{"formula": "orthorhombic SnSi3", "sg": "Pmmn", "case": "biaxially strained by -2.25% in the (010) plane", "xc": "GW (G₀W₀@r²SCAN)", "remark": "doubtful", "calculated band gap [eV]": 0.6}
{"formula": "orthorhombic AlGa6AsSb6", "sg": "Imm2", "xc": "r²SCAN+SOC", "calculated band gap [eV]": 0.4}
{"formula": "trigonal Ge2In2STe4", "sg": "P-3m1", "case": "keeping the Sn2In2STe4 lattice", "xc": "HSE06", "calculated band gap [eV]": 0.3}
{"formula": "rhombohedral SnCdO3", "sg": "R3c", "xc": "r²SCAN", "calculated band gap [eV]": 1.5, "experiment": "SnCdO3 (perovskite): band gap = 3.0 eV"}